Calculated properties

According to HSE, orthorhombic Zr3Ga3Al2 (No. 47) (under biaxial strain of +1.5% in the (100) plane) has a volume of 18 Å³/atom.